According to r²SCAN, the (100) face of HfSnO4 [Cmmm] (thickness t = 6.8 Å) has an E_vac − E_CBM of 5.67 eV. According to GGA-PBE, the (11-20) face of Mg2AsI [R3m] (thickness t = 8.8 Å) has an E_vac − E_CBM of 3.74 eV. At the HSE level, ScIn2N3 [Cmc21] shows a calculated VBM–CBM gap of 2.56 eV. According to MACE-MPA-0 (machine-learned potential), Y2Sc3N5 [Immm] (remark: without LO-TO splitting) has an ω_max(Γ) of 619 cm^-1. At the GGA-PBEsol level, the (010) face of WIrO4 [Cmmm] (thickness t = 6.7 Å) shows a mean nearest-neighbour distance of 1.966 Å, a height difference between the highest and lowest nuclei in the film of 6.014 Å and a min. internuclear distance of 1.945 Å. At the PBE+D3(BJ) level, an isolated sheet of Sb2Se2Te [R3m] (thickness of 2 layers) shows a mean nearest-neighbour distance of 2.908 Å, a vertical distance between the top and bottom atoms of 16.56 Å and an average interlayer spacing of 9.601 Å. According to PET-MAD-S 1.6 (machine-learned potential), the (11-20) face of In5PAs3Sb [R3m] (thickness t = 6.5 Å) has a specific surface energy of 0.60 J/m². At the r²SCAN level, N substituting for O (site 3 of 10) in Os3Sn15O14 [Cm] (1 in 14) shows an a-axis lattice constant of 12.51 Å, a b of 7.147 Å, a c of 12.97 Å, an average distance from the impurity site to the 3 nearest atoms of 2.032 Å and a relative change in volume per atom of 0.226 %.